At the B3LYP-D4/C-PCM level, the 1st TS for Si-O cleavage with NH₂O⁻(aq) as the etching species and the Si(OH)₂F-OSiH₃ cluster standing in for SiO₂ (3 further explicit waters, etchant at 1 mol/L, associative path; at this point: Si-O forms) shows a Si-O distance (bond to the leaving group) of 1.643 Å, a magnitude of the imaginary frequency of 168 cm-1, a Si-O distance (forming bond) of 2.334 Å and an angle between the forming bond and the bond to the leaving group of 83 degrees.
According to PBEsol + non-self-consistent spin-orbit coupling on rescaled r2SCAN geometries, a self-supporting film (orientation (110), thickness 1.17 nm) of elemental tantalum (Im-3m) (slab of 5 atomic layers, ordered Cl adlayer (6.5 atoms/nm²) on the top surface, 300 K, transport along [001]) (remark: not checked against measurements) has a ballistic conductance per width of 21.6 G₀/nm, a ballistic conductance per cross-sectional area of 1.44 ×10¹⁵ S/m², a ratio to the bulk's ballistic conductance per area of 0.774, a ratio to the bulk's conductivity (at the same constant relaxation time) of 0.641 and a ratio to the clean film's ballistic conductance (along the same crystal direction) of 0.855.
At the CCSD(T)//ωB97X-D3(BJ) level, the gas-phase DEA reaction SiCl(SH) + e⁻ → Si(SH) + Cl⁻ (remark: not checked against measurements) shows a thermochemical threshold energy at 0 K of 0.78 eV.
At the r2SCAN level, an O atom (bonded to 2 In and 1 Ga; to 3 In and 1 Ga without the defect; 3.75 Å from the defect) at interstitial H (charge +1; as a hydroxyl; nearest metals Ga at 2.3 Å, Zn at 2.4 Å, Ga at 2.5 Å, Ga at 2.9 Å and In at 3.3 Å) in amorphous 2:1:2 indium-gallium-zinc oxide (remark: not checked against measurements; a learned potential made the glass; includes a lasting rearrangement of the glass; without the cell's charged background, about 0.2 eV higher per unit of positive charge; with the core hole its sign may differ) shows an initial-state O 1s binding-energy shift (relative to its element's mean in the defect-free film) of 0.12 eV and an initial-state O 1s binding-energy shift (relative to the same atom without the defect) of -0.04 eV.
According to HSE06 (partly with r2SCAN force constants) + T-matrix and Boltzmann transport, C at the O position in wurtzite zinc monoxide (defect conc. 1E20/cm³, zero charge, 2 unpaired e⁻, directional avg.) (remark: the same calculation in r2SCAN missed its lab check; leaves out scattering by the defect's spin or reorientation; the change in the bonds probably reaches beyond the atoms calculated; from a small supercell, whose images affect the defect strongly) has a lattice thermal conductivity at 200 K of 46.3 W/(m K), a lattice thermal conductivity at 400 K of 25.2 W/(m K) and a lattice thermal conductivity at 600 K of 17.0 W/(m K).
According to B2GP-PLYP-D3(BJ)//ωB97X-D3(BJ), the gas-phase dissociation Mo(iPr)Cl5 → MoCl5 + iPr (remark: not checked against measurements) has a bond dissociation energy at 0 K of 0.69 eV.
At the a collision-limit estimate on ωB97M(2)//PBE0-D3(BJ) level, the gas-phase reaction Y(SiH3)Cl2 → YCl2 + SiH3 (remark: not checked against measurements) shows a log10 of an upper bound on the high-pressure rate constant in s⁻¹ (200 °C) of -8.5, a log10 of an upper bound on the high-pressure rate constant in s⁻¹ (300 °C) of -4.1 and a log10 of an upper bound on the high-pressure rate constant in s⁻¹ (400 °C) of -0.9.
According to r2SCAN, Nb on Si's site in beta-Si3N4 (P63/m) (net spin 0 μB at charge +1 and 1 μB at charge 0) (remark: this method missed its lab check) has a transition level above valence band (+1/0) of 2.05 eV and a transition level below conduction band (+1/0) of 2.94 eV.